DFT results

low-density amorphous structure of InGaZnO4 at 4.75 grams per cubic centimetre, O vacancy with one H 4.1 Å away (charge 0; as H on metal; the missing O was bonded to 1 In and 2 Ga; the metals nearest to the vacant site are In at 1.7 Å, Ga at 2.3 Å, Zn at 2.3 Å, Zn at 3.8 Å and Ga at 3.8 Å) by HSE06 on r²SCAN geometries (remark: not checked against measurements; a learned potential made the glass; this form is never the stable one in HSE06) => standard deviation of the whole ESR pattern from In, Ga and H hyperfine splittings 576.7 mT, standard deviation of the whole ESR pattern from In, Ga and H hyperfine splittings (without the nucleus that adds most) 5.3 mT, participation ratio of the spin (as a share of a cell of about 170 atoms) 0.024